Computed values

With HISS, we obtain for Ca2MgCoRh (C2/c, no. 15) (remark: doubtful: the cell and its end members may not have kept one structure) a mixing enthalpy with respect to Immm Ca2MgRh2 and Immm Ca2MgCo2 of -77.68 meV/atom. With DFT (r2SCAN), we obtain for In2Al2PAs3 (Cmm2, no. 35) an E_f of -0.51 eV atom⁻¹. With DFT (PBEsol), we obtain for CaRuBi2O8 (P2/m, no. 10) an a-axis lattice constant of 4.904 Å, a b of 6.739 Å and a c lattice constant of 4.965 Å. Calculations on MgIrRhAl (110) (F-43m, no. 216) (slab thickness = 4.3 Å) with DFT (r2SCAN) yield an average DOS within approximately ±0.2 eV of the Fermi level of 0.869 states/eV per atom.